DFT results

[r²SCAN+U shifted to the HSE06 gap] CoPb2Rb3F9 (P-3m1): n∞ = 1.62, optical dielectric constant = 2.61, index of refraction n for 589 nm light = 1.64, birefringence Δn at long wavelengths = 0.004, refractive-index anisotropy at 589 nm = 0.004, Vd = 35
[r²SCAN+rVV10 shifted to the HSE06 gap] Rb2IBr (R-3m): n∞ = 1.66, optical dielectric constant = 2.75, index of refraction n for 589 nm light = 1.69, birefringence Δn at long wavelengths = 0.003, refractive-index anisotropy at 589 nm = 0.003, Vd = 31
[r²SCAN+rVV10 shifted to the HSE06 gap] livingstonite (HgSb4S8): n∞ = 3.21, optical dielectric constant = 10.3, index of refraction n for 589 nm light = 3.88, birefringence Δn at long wavelengths = 0.387, refractive-index anisotropy at 589 nm = 0.690, absorption threshold for vertical transitions at α = 1 μm⁻¹ = 2.09 eV [observed: electronic permittivity = 7 (livingstonite, 295 K)]
[r²SCAN+U shifted to the HSE06 gap] Cr2Ba3O8 (Cc): n∞ = 2.01, optical dielectric constant = 4.04, index of refraction n for 589 nm light = 2.17, birefringence Δn at long wavelengths = 0.034, refractive-index anisotropy at 589 nm = 0.052, absorption threshold for vertical transitions at α = 1 μm⁻¹ = 2.31 eV